{"compound": "a-Al2O3/bixbyite In2O3(001)", "system": "O atom (bonded to 3 Al at 1.73 to 1.94 Å; 2.1 Å from the defect's centre; 2.4 Å into the amorphous Al2O3 from the interface) at an O vacancy (charge +2; 1.9 Å into the amorphous Al2O3 from the interface) in a stack", "method": "r²SCAN ΔSCF on HSE06 geometries", "remark": "atoms' shifts narrowly missed their lab check; one small model of the interface; includes a wider rearrangement of the stack", "O 1s chemical shift relative to the same atom in the absence of the defect [eV]": 0.56}